crystal  symmetry  case  method  remark  result
In2ScAlO6  P4/mmm  -  DFT (PBE)  -  DOS near E_F (about ±0.2 eV) 0.375 states/eV per atom
Ru4Mn2MoZr  R-3m, rhombohedral  +1.5% biaxial (0001) strain at constant perpendicular cell length  DFT (PBEsol)  -  DOS near E_F (about ±0.2 eV) 0.727 states/eV per atom; spin polarization near E_F 63.70 %; highest spin moment of any atom 3.323 μB; energy difference ΔE with respect to the unstrained lattice 9.469 meV per atom; average in-plane stress (tensile positive) 7.386 GPa
ordered Ti0.5Zr0.5C  P4/nmm, tetragonal  with the lattice vectors of HfZrC2  DFT (r2SCAN)  doubtful  DOS near E_F (about ±0.2 eV) 0.138 states/eV per atom
AlCuPt2  I-4m2, tetragonal  -  DFT (PBE)  -  DOS near E_F (about ±0.2 eV) 0.380 states/eV per atom; average Fermi velocity 6.675 10⁵ m/s